* Co2NiGe2 (R3m, #160): hybrid DFT (HSE06) computed energy gap 0.0 eV
* GaAl4P5 (I-4), -0.5% biaxial strain in the (110) plane: DFT-PBEsol static εr 11
* β-Nb2N (P-31m): DFT (r2SCAN) near-Fermi-level density of states (DOS, window half-width ≈ 0.4 eV) 0.407 states/eV per atom
* NiCu2Al (P4/mmm, #123): DFT-PBEsol C13 136.7 GPa, C33 222.5 GPa, C44 98.61 GPa, VRH Poisson's ratio 0.328